{"formula": "bare (110) face of InP", "case": "surface In atom (bonded to 3 P, and to N of the adsorbate; 0.5 Å below the adsorbate-free surface's top heavy atom) beside intact adsorbed NH3, areal coverage of 0.68 per square nanometer", "xc": "PBEsol ΔSCF on r2SCAN+rVV10 geometries", "remark": "its lab check passed, but had no case like this", "In 3d5/2 chemical shift referenced to the substrate's own In 3d5/2 line [eV]": 0.04}
{"formula": "hydroxylated bixbyite In2O3(111), with 3.4 bridging OH per nm²", "case": "surface In atom (bonded to 4 O, and to 2 F of the adsorbate; 1.7 Å below the adsorbate-free surface's top heavy atom) beside reacted MoF6 (split into F5MoO (with O from the slab, on In) and F (on In)), coverage 0.56 per nm²", "xc": "PBEsol ΔSCF on r2SCAN+rVV10 geometries", "remark": "its lab check passed, but had no case like this; other products may be lower", "In 3d5/2 chemical shift referenced to the substrate's own In 3d5/2 line [eV]": 0.63}